First-principles data

1. NbNi (No. 51): vdW-DF-cx (remark: doubtful: it includes the strain energy of another functional's geometry) formation energy -0.17 eV per atom [experiment: NbNi (phase not stated): formation enthalpy -45.2 kJ/mol, or -0.234 eV/atom]
2. BaAg2Pd (No. 63): PBEsol formation energy -0.26 eV per atom
3. Zr8MnNi (No. 12), 1/1 superlattice: PBEsol formation energy -0.08 eV per atom
4. Hg2ZnCdS4 (No. 6), 2/2 superlattice: AM05 (remark: doubtful: it includes the strain energy of another functional's geometry) formation energy -0.42 eV per atom
5. BaSrCaIn2Sb4 (No. 8), 1/1 superlattice: PBEsol formation energy -0.70 eV per atom
6. TaMo2 (No. 227): HSE06 (remark: doubtful: it includes the strain energy of another functional's geometry) formation energy 0.02 eV per atom
7. BaPb2 (No. 164): vdW-DF2 formation energy -0.54 eV per atom
8. MnCdSe2 (No. 164), 3/3 superlattice: PBEsol (remark: not the ground state) formation energy -0.34 eV per atom
9. Sc2Zr3Ti3P4 (Pmn21), 2 + 2 superlattice: LDA (remark: doubtful: it includes the strain energy of another functional's geometry) formation energy -1.15 eV per atom
10. TaNbRu2Co2Pt2 (No. 47), 2/2 superlattice: r²SCAN formation energy -0.38 eV per atom
11. Hf2InC (No. 166): vdW-DF-C09 (remark: doubtful: it includes the strain energy of another functional's geometry) formation energy -0.76 eV per atom
12. Ce2Co2SiGeH2 (No. 99), 1/1 superlattice: MACE-MPA-0 (machine-learned potential) formation energy -0.70 eV per atom
13. Ta2Rh2Cu2Ni3Pt3 (No. 160), 2/2 superlattice: r²SCAN formation energy -0.15 eV per atom
14. V3Cr3Sn2 (No. 155), 1/1 superlattice: rVV10 (remark: doubtful: it includes the strain energy of another functional's geometry) formation energy 0.11 eV per atom
15. BaCaCuZn4Ge3 (P-4m2), 2 + 2 superlattice: HSE06 formation energy -0.33 eV per atom
16. NbCo4Cu (No. 216): SCAN (remark: doubtful: it includes the strain energy of another functional's geometry) formation energy -0.02 eV per atom